Formula  Space group  Case  Functional  Result
LaMg2Bi2  P-3m1  (11-21) surface  DFT (r2SCAN)  surface energy 0.46 J/m²
CdZn2Te3  Imm2  -  hybrid DFT (HSE06)  calculated band gap 1.97 eV
CuMnO2  C2/m  -  PBEsol with ACBN0's U's  mean U of the most electronegative anion's p shell by ACBN0 5.6 eV
alpha-SrSiO3  C2/c  -  hybrid DFT (HSE06)  calculated band gap 6.47 eV
Co₂GeAs (100) surface  P2₁/c  NM calculation  DFT (r2SCAN)  surface energy 1.79 J/m²
Ba₅In₄Te₄S₇  Imm2  -  DFT (r2SCAN)  lattice thermal conductivity along a at 300 K by the Boltzmann equation in r2SCAN 1.92 W/(m K); lattice thermal conductivity along b at 300 K by the Boltzmann equation in r2SCAN 0.66 W/(m K); lattice thermal conductivity along c at 300 K by the Boltzmann equation in r2SCAN 0.88 W/(m K); free path beyond which half of the heat is carried at 300 K by the Boltzmann equation in r2SCAN 14.8 nm; mean lattice thermal conductivity with one isotope of each element at 300 K by the Boltzmann equation in r2SCAN 1.16 W/(m K); share of the heat-carrying phonons' scattering that is by four-phonon collisions at 300 K by the Boltzmann equation in r2SCAN 13.5 %
Nb2SbO6F  Imma  -  hybrid DFT (HSE06)  calculated least direct gap 3.36 eV
LiMnVO₄ (100) surface  Cmcm  -  r²SCAN+U  surface energy 0.71 J/m²